Computed values

According to transition-state theory with Eckart tunneling on ωB97M-V//ωB97X-D3(BJ), the gas-phase protolysis Ru(CH3)Cp(CO)2 + HI → RuCpI(CO)2 + CH4 (remark: this method missed its lab check on rates) has a log10 of the per-collision reaction probability at 100 °C in the high-pressure limit of -13.1, a log10 of the per-collision reaction probability at 200 °C in the high-pressure limit of -11.3, a log10 of the per-collision reaction probability at 300 °C in the high-pressure limit of -10.0 and a log10 of the per-collision reaction probability at 400 °C in the high-pressure limit of -9.1.

At the transition-state theory with Eckart tunneling on ωB97M-V//ωB97X-D3(BJ) level, the gas-phase silylation SnCl4 + SiH2Cl2 → Sn(SiHCl2)Cl3 + HCl (remark: not checked against measurements) shows a log10 of the per-collision reaction probability at 100 °C in the high-pressure limit of -34.8, a log10 of the per-collision reaction probability at 200 °C in the high-pressure limit of -28.5, a log10 of the per-collision reaction probability at 300 °C in the high-pressure limit of -24.4 and a log10 of the per-collision reaction probability at 400 °C in the high-pressure limit of -21.4.

According to transition-state theory on r2SCAN+rVV10, the reaction MoF6 → MoF5* + F* (with further changes of bonds) on bare C54-TiSi2(001) (1.57 nm² cell, gas at 10 Pa) (remark: this method missed its lab check on sticking probabilities; a lower, reacted state exists; an upper limit; no saddle was found; the slab has a lower form) has a log10 of the reactive sticking coefficient at 250 °C of 0.0.

At the transition-state theory with Eckart tunneling on ωB97M-V//ωB97X-D3(BJ) level, the gas-phase abstraction Ni(acac)2 + CH3 → Ni(CH3C(O)CHC(CH2)O)(acac) + CH4 (acac: acetylacetonate) (remark: not checked against measurements; a ground state's spin is unsure) shows a log10 of the per-collision reaction probability at 100 °C in the high-pressure limit of -9.2, a log10 of the per-collision reaction probability at 200 °C in the high-pressure limit of -8.3, a log10 of the per-collision reaction probability at 300 °C in the high-pressure limit of -7.7 and a log10 of the per-collision reaction probability at 400 °C in the high-pressure limit of -7.2.

At the transition-state theory with Eckart tunneling on ωB97M-V//ωB97X-D3(BJ) level, GaF₃ + SiH₂Cl₂ → GaHF₂ + SiHCl₂F (gas-phase ligand exchange) (remark: not checked against measurements) shows a log10 of the per-collision reaction probability at 100 °C in the high-pressure limit of -5.9, a log10 of the per-collision reaction probability at 200 °C in the high-pressure limit of -5.8, a log10 of the per-collision reaction probability at 300 °C in the high-pressure limit of -5.7 and a log10 of the per-collision reaction probability at 400 °C in the high-pressure limit of -5.6.

At the transition-state theory with Eckart tunneling on ωB97M-V//ωB97X-D3(BJ) level, the gas-phase reaction Hf(CH3)2Cp2 + Si(O)(OSiH3)2 → Hf(OSi(OSiH3)2(cyclo[CHCHCHCHCH]))(CH3)2Cp (second reactant: a molecular model of a silanone, which is an Si=O; surface modeled: silica) (remark: not checked against measurements; overstated, as the saddle lies below the reactants) shows a log10 of the per-collision reaction probability at 100 °C in the high-pressure limit of -5.2, a log10 of the per-collision reaction probability at 200 °C in the high-pressure limit of -5.6, a log10 of the per-collision reaction probability at 300 °C in the high-pressure limit of -5.9 and a log10 of the per-collision reaction probability at 400 °C in the high-pressure limit of -6.1.

According to transition-state theory on rev-vdW-DF2//r2SCAN+rVV10, the reaction O-H* + HfCp(NMe2)3 → O-Hf(C5H5)(NMe2)2* + HNMe2 (with further changes of bonds; HfCp(NMe2)3 = (cyclopentadienyl)tris(dimethylamido)hafnium) on TiN(111) surface with a full O monolayer at bulk-continuation N sites, one in three O present as O-H (0.93 nm² cell, gas at 10 Pa) (remark: this method missed its lab check on sticking probabilities; an upper limit; no saddle was found) has a log10 of the reactive sticking coefficient at 250 °C of 0.0.

At the transition-state theory with Eckart tunneling on ωB97M-V//ωB97X-D3(BJ) level, B(CH₃)₃ + SiH₂Cl₂ → BCl(CH₃)₂ + SiH₂ClCH₃ (gas-phase ligand exchange) (remark: not checked against measurements) shows a log10 of the per-collision reaction probability at 100 °C in the high-pressure limit of -29.8, a log10 of the per-collision reaction probability at 200 °C in the high-pressure limit of -24.7, a log10 of the per-collision reaction probability at 300 °C in the high-pressure limit of -21.4 and a log10 of the per-collision reaction probability at 400 °C in the high-pressure limit of -19.0.

At the transition-state theory with Eckart tunneling on ωB97M-V//ωB97X-D3(BJ) level, the gas-phase silylation Nb((CH3)3CN)(N(CH3)2)3 + Si2H6 → Nb((CH3)3CN)(N(CH3)2)2(SiH3) + SiH3N(CH3)2 (remark: not checked against measurements) shows a log10 of the per-collision reaction probability at 100 °C in the high-pressure limit of -14.0, a log10 of the per-collision reaction probability at 200 °C in the high-pressure limit of -12.5, a log10 of the per-collision reaction probability at 300 °C in the high-pressure limit of -11.4 and a log10 of the per-collision reaction probability at 400 °C in the high-pressure limit of -10.7.

According to transition-state theory on rev-vdW-DF2//r2SCAN+rVV10, the reaction Mo(PhEt)2 → C16H19Mo* + H* (by C-H scission; Mo(PhEt)2 = bis(ethylbenzene)molybdenum) at a full inhibitor layer of butanethiol (bound by BuSH → C4H9* + S* + ½ H2; 2.7 per nm²), less one molecule per cell, on bare W(110) (1.48 nm² cell, gas at 10 Pa) (remark: not checked against measurements; a structure isn't fully relaxed; with estimated vibrations) has a log10 of the reactive sticking coefficient at 250 °C of 0.0.

At the transition-state theory on HSE06-D3(BJ)//r2SCAN+rVV10 level, the reaction O-H* + HfCp(OMe)3 → O-Hf(C5H5)(OMe)2* + MeOH (HfCp(OMe)3 = (cyclopentadienyl)trimethoxohafnium) on a-MoO₃ with 4.1 OH/nm² (Mo native oxide model) (1.46 nm² cell, gas at 10 Pa) (remark: r2SCAN+rVV10 missed its lab check on sticking probabilities; an upper limit; from a constrained structure, not a true saddle; one patch of a glass that a learned potential made; with estimated vibrations) shows a log10 of the reactive sticking coefficient at 250 °C of -1.1.

At the transition-state theory on ωB97M-V//r2SCAN+rVV10 level, the reaction O-H* + HfCl4 → O-HfCl3* + HCl at a full inhibitor layer of aniline (bound by aniline + OH* → C6H6N* + H2O; 2.3 per nm²) on hydroxylated monoclinic ZrO2(-111), with 4.5 bridging OH per nm² (1.33 nm² cell, gas at 10 Pa) (remark: not checked against measurements; an unconfirmed saddle; with estimated vibrations) shows a log10 of the reactive sticking coefficient at 250 °C of 0.0.